Within PBE+D3(BJ), Ga₃LuO₆ (space group Cm) (ε_biax = +2.4% in the (010) plane, all other strains zero) is found to have a CBM effective mass of 0.25 m_e.